Simulation summary

With r2SCAN meta-GGA, we obtain for a regular Si-N bond near the nitrided SiO₂/4H-SiC interface on the polar faces (0.3 Å into the amorphous SiO2 from interface 1, the Si face, (0001), of 4H-SiC against nitrided SiO2, total charge 0, reaction: among the atoms of Si-N + HCl, a step that breaks Si-C and Cl-H and forms Si-Cl, Si-C and N-H) (remark: one path at one site in one model; a more direct path may be much lower; more than one step, with one saddle converged; not checked against measurements) a relative energy of the transition state (zero: separated neutral site and HCl gas molecule) of 2.24 eV.